DFT results

Calculations on a Ga atom (bonded to 4 O; 3.88 Å from the defect) at an O vacancy holding one H (charge +1; as H on metal; the missing O was bonded to 2 In and 1 Ga; nearest metals Ga at 1.7 Å, In at 2.0 Å, In at 2.4 Å, Ga at 3.3 Å and Zn at 3.8 Å) in amorphous InGaZnO4 of low density (4.75 g/cm³) with HSE06 on r2SCAN geometries (remark: such values missed their lab check; a learned potential made the glass) yield a ⁷¹Ga quadrupolar coupling constant C_Q of 23.0 MHz.
With HSE06 on r2SCAN geometries, we obtain for a Ga atom (bonded to 4 O at 1.81 to 1.85 Å) in amorphous In-Ga-Zn-O (In:Ga:Zn = 3:1:2) (non-defective cell, melt-quench realization 4) (remark: such values missed their lab check; a learned potential made the glass) a ⁷¹Ga quadrupolar coupling constant C_Q of 10.1 MHz.
With LAK on r2SCAN geometries, we obtain for a Ga atom (bonded to 5 O; 2.55 Å from the defect) at interstitial H (charge -1; as a hydroxyl; nearest metals Ga at 2.4 Å, Ga at 2.6 Å, Ga at 2.7 Å, Ga at 2.8 Å and Ga at 2.9 Å) in amorphous Ga2O3 (remark: such values missed their lab check; a learned potential made the glass; metals trap two of the electrons, and in HSE06 such forms are almost never as stable as charge +1; includes a lasting rearrangement of the glass) a ⁷¹Ga quadrupolar coupling constant C_Q of 5.9 MHz.
With r2SCAN with semicore states, we obtain for a Ga atom (bonded to 4 O at 1.85 to 1.88 Å) in amorphous Ga-Zn oxide (Ga:Zn = 5:1) (defect-free, quenched sample 2) (remark: such values missed their lab check; a learned potential made the glass) a ⁷¹Ga quadrupolar coupling constant C_Q of 15.6 MHz.
Calculations on a Ga atom (bonded to 4 O at 1.81 to 1.88 Å) (the lower in coupling of 2 such) in amorphous In-Ga-Zn-O (In:Ga:Zn = 1:3:2) (non-defective cell, melt-quench realization 7) with r2SCAN with semicore states (remark: such values missed their lab check; a learned potential made the glass) yield a ⁷¹Ga quadrupolar coupling constant C_Q of -13.5 MHz.